We ran LAK on r²SCAN geometries on an In atom (neighbours O at 2.07, 2.13, 2.18, 2.21, 2.26 and 2.31 Å; nearest metal In at 2.96 Å; 2.97 Å from the defect) at interstitial H (charge +1; as a hydroxyl; nearest metals In at 2.6 Å, In at 2.7 Å, In at 2.7 Å, Ga at 2.8 Å and In at 3.0 Å) in amorphous In-Ga-Zn-O (In:Ga:Zn = 3:2:1) (remark: such values missed their lab check, which had only other elements; a learned potential made the glass) and found that its quadrupole coupling C_Q of ¹¹⁵In is 108 MHz and its field-gradient asymmetry η is 0.67. When an In atom (bonded to 6 O; 2.74 Å from the defect) at two interstitial H from a split H2 (charge 0; as one H on metal and a hydroxyl; the metals nearest to either H are In at 1.7 Å, In at 2.7 Å, In at 2.8 Å, In at 2.9 Å and In at 3.2 Å) in amorphous In2O3 is calculated with HSE06 on r²SCAN geometries (remark: such values missed their lab check, which had only other elements; a learned potential made the glass; includes a lasting rearrangement of the glass), the quadrupole coupling C_Q of ¹¹⁵In is 251 MHz. When an In atom (bonded to 6 O; 3.04 Å from the defect) at interstitial H (charge -1; as a hydroxyl; nearest metals Zn at 2.5 Å, Zn at 2.7 Å, In at 2.8 Å, In at 2.8 Å and In at 3.0 Å) in amorphous ternary oxide containing indium and zinc in a mole ratio of 1 to 1 is calculated with LAK on r²SCAN geometries (remark: such values missed their lab check, which had only other elements; a learned potential made the glass; it may ionize in a larger cell; metals trap two of the electrons, and in HSE06 such forms are almost never as stable as charge +1), the quadrupole coupling C_Q of ¹¹⁵In is -188 MHz. When an In atom (bonded to 5 O; to 6 O without the defect; 2.72 Å from the defect) at an O vacancy holding one H (charge +1; as H on metal; the missing O was bonded to 1 In and 3 Ga; nearest metals Ga at 1.9 Å, Ga at 1.9 Å, Ga at 2.4 Å, In at 2.7 Å and Ga at 3.2 Å) in amorphous ternary oxide containing indium and gallium in a mole ratio of 1 to 2 is calculated with HSE06 on r²SCAN geometries (remark: such values missed their lab check, which had only other elements; a learned potential made the glass), the quadrupole coupling C_Q of ¹¹⁵In is 238 MHz. When an In atom (bonded to 6 O; 2.52 Å from the defect) at interstitial H (charge -1; as a hydroxyl; nearest metals Zn at 2.5 Å, In at 2.5 Å, Zn at 2.5 Å, Zn at 2.6 Å and In at 2.7 Å) in amorphous In-Ga-Zn oxide (In:Ga:Zn = 2:1:3) is calculated with LAK on r²SCAN geometries (remark: such values missed their lab check, which had only other elements; a learned potential made the glass; it may ionize in a larger cell; metals trap two of the electrons, and in HSE06 such forms are almost never as stable as charge +1), the quadrupole coupling C_Q of ¹¹⁵In is 115 MHz. We ran LAK on r²SCAN geometries on an In atom (bonded to 6 O; to 5 O without the defect; 3.88 Å from the defect) at an O vacancy holding one H (charge +1; as H on metal; the missing O was bonded to 3 In and 1 Zn; nearest metals In at 1.8 Å, In at 2.0 Å, Zn at 2.2 Å, In at 2.4 Å and In at 3.4 Å) in amorphous In-Zn oxide (In:Zn = 5:1) (remark: such values missed their lab check, which had only other elements; a learned potential made the glass; includes a lasting rearrangement of the glass) and found that its quadrupole coupling C_Q of ¹¹⁵In is -254 MHz. When an In atom (bonded to 5 O; 2.67 Å from the defect) at an O vacancy (charge 0; the missing O was bonded to 3 In and 1 Zn; nearest metals In at 1.7 Å, In at 2.2 Å, Zn at 2.3 Å, In at 2.7 Å and Zn at 3.4 Å) in amorphous In-Zn oxide (In:Zn = 2:1) is calculated with HSE06 on r²SCAN geometries (remark: such values missed their lab check, which had only other elements; a learned potential made the glass; it may ionize in a larger cell), the quadrupole coupling C_Q of ¹¹⁵In is 221 MHz. We ran DFT-r2SCAN on an In atom (bonded to 5 O at 2.04 to 2.43 Å) in amorphous In-Ga-Zn-O (In:Ga:Zn = 4:1:1) (sample 6, generated by quenching, no defect introduced) (remark: such values missed their lab check, which had only other elements; a learned potential made the glass) and found that its quadrupole coupling C_Q of ¹¹⁵In is -296 MHz and its field-gradient asymmetry η is 0.54. We ran LAK on r²SCAN geometries on an In atom (bonded to 4 O; to 5 O without the defect; 3.96 Å from the defect) at interstitial H (charge +1; as a hydroxyl; nearest metals In at 2.6 Å, In at 2.6 Å, Zn at 2.7 Å, In at 2.8 Å and In at 3.3 Å) in amorphous In-Ga-Zn-O (In:Ga:Zn = 10:1:1) (remark: such values missed their lab check, which had only other elements; a learned potential made the glass) and found that its quadrupole coupling C_Q of ¹¹⁵In is -295 MHz. When an In atom (bonded to 5 O; 2.63 Å from the defect) at interstitial H (charge -1; as a hydroxyl; nearest metals In at 2.6 Å, In at 2.6 Å, In at 2.8 Å, In at 2.9 Å and In at 3.3 Å) in amorphous ternary oxide containing indium and gallium in a mole ratio of 2 to 1 is calculated with DFT-r2SCAN (remark: such values missed their lab check, which had only other elements; a learned potential made the glass; metals trap two of the electrons, and in HSE06 such forms are almost never as stable as charge +1), the quadrupole coupling C_Q of ¹¹⁵In is 338 MHz and the field-gradient asymmetry η is 0.25. We ran DFT-r2SCAN on an In atom (bonded to 5 O and 1 H; to 5 O without the defect; 1.88 Å from the defect) at interstitial H (charge -1; as H on metal; nearest metals In at 1.8 Å, In at 1.9 Å, In at 3.0 Å, In at 3.1 Å and In at 3.1 Å) in amorphous In-Ga oxide (In:Ga = 3:1) (remark: such values missed their lab check, which had only other elements; a learned potential made the glass; usually not the lowest form at this charge) and found that its quadrupole coupling C_Q of ¹¹⁵In is -237 MHz and its field-gradient asymmetry η is 0.21. We ran HSE06 on r²SCAN geometries on an In atom (bonded to 6 O; 3.99 Å from the defect) at an O vacancy (charge 0; the missing O was bonded to 2 In and 2 Ga; nearest metals Ga at 1.3 Å, In at 1.9 Å, In at 2.2 Å, Ga at 2.6 Å and Ga at 3.6 Å) in amorphous In-Ga oxide (In:Ga = 1:1) (remark: such values missed their lab check, which had only other elements; a learned potential made the glass; the sign means little, as η is near 1) and found that its quadrupole coupling C_Q of ¹¹⁵In is 263 MHz. We ran DFT-r2SCAN on an In atom (bonded to 5 O at 2.09 to 2.21 Å) in amorphous InGaZnO4 generated with a cooling rate of 3 K/ps (sample 6, generated by quenching, no defect introduced) (remark: such values missed their lab check, which had only other elements; a learned potential made the glass) and found that its quadrupole coupling C_Q of ¹¹⁵In is -244 MHz and its field-gradient asymmetry η is 0.34. We ran HSE06 on r²SCAN geometries on an In atom (bonded to 5 O and 1 H; to 6 O without the defect; 2.23 Å from the defect) at an O vacancy with one H 2.1 Å away (charge -1; as H on metal; the missing O was bonded to 1 In and 2 Ga; the metals nearest to the vacant site are Ga at 1.6 Å, Ga at 1.6 Å, In at 2.3 Å, Ga at 3.5 Å and Ga at 3.8 Å) in amorphous In-Ga-Zn-O (In:Ga:Zn = 2:3:1) (remark: such values missed their lab check, which had only other elements; a learned potential made the glass; metals trap two of the electrons, and in HSE06 such forms are almost never as stable as charge +1) and found that its quadrupole coupling C_Q of ¹¹⁵In is 159 MHz. We ran DFT-r2SCAN on an In atom (with a share of the trapped electrons; neighbours O at 2.13, 2.18, 2.23 and 2.28 Å; H at 2.10 Å; nearest metal In at 3.02 Å; 1.98 Å from the defect) at an O vacancy holding one H (charge -1; as H on metal; the missing O was bonded to 2 In and 1 Ga; nearest metals In at 2.0 Å, In at 2.1 Å, Ga at 2.1 Å, Zn at 2.7 Å and Zn at 3.2 Å) in amorphous In-Ga-Zn oxide (In:Ga:Zn = 2:1:1) (remark: such values missed their lab check, which had only other elements; a learned potential made the glass; it may ionize in a larger cell; metals trap two of the electrons, and in HSE06 such forms are almost never as stable as charge +1) and found that its quadrupole coupling C_Q of ¹¹⁵In is 198 MHz and its field-gradient asymmetry η is 0.24. We ran HSE06 on r²SCAN geometries on an In atom (bonded to 5 O; 3.41 Å from the defect) at interstitial H (charge -1; as H on metal; nearest metals Zn at 1.6 Å, Zn at 1.9 Å, In at 2.0 Å, Zn at 2.2 Å and In at 3.4 Å) in amorphous In-Ga-Zn-O (In:Ga:Zn = 5:1:6) (remark: such values missed their lab check, which had only other elements; a learned potential made the glass; usually not the lowest form at this charge) and found that its quadrupole coupling C_Q of ¹¹⁵In is 181 MHz. When an In atom (bonded to 6 O; 3.85 Å from the defect) at an O vacancy (charge 0; the missing O was bonded to 2 In and 2 Zn; nearest metals Zn at 1.4 Å, Zn at 1.5 Å, In at 2.4 Å, In at 2.6 Å and Zn at 3.6 Å) in amorphous In-Ga-Zn-O (In:Ga:Zn = 3:1:1) is calculated with DFT-r2SCAN (remark: such values missed their lab check, which had only other elements; a learned potential made the glass), the quadrupole coupling C_Q of ¹¹⁵In is 147 MHz and the field-gradient asymmetry η is 0.02. We ran LAK on r²SCAN geometries on an In atom (bonded to 5 O; 3.87 Å from the defect) at interstitial H (charge +1; as a hydroxyl; nearest metals Ga at 2.4 Å, Zn at 2.5 Å, Ga at 3.1 Å, Ga at 3.2 Å and Ga at 3.3 Å) in amorphous In-Ga-Zn-O (In:Ga:Zn = 1:4:1) (remark: such values missed their lab check, which had only other elements; a learned potential made the glass; includes a lasting rearrangement of the glass) and found that its quadrupole coupling C_Q of ¹¹⁵In is 251 MHz. When an In atom (bonded to 6 O; 3.23 Å from the defect) at an O vacancy with one H 2.1 Å away (charge -1; as H on metal; the missing O was bonded to 1 Ga and 3 Zn; the metals nearest to the vacant site are Ga at 1.5 Å, Zn at 1.7 Å, Zn at 1.8 Å, Zn at 2.0 Å and Zn at 3.3 Å) in amorphous In-Ga-Zn-O (In:Ga:Zn = 1:1:2) is calculated with HSE06 on r²SCAN geometries (remark: such values missed their lab check, which had only other elements; a learned potential made the glass; it may ionize in a larger cell; metals trap two of the electrons, and in HSE06 such forms are almost never as stable as charge +1), the quadrupole coupling C_Q of ¹¹⁵In is 133 MHz.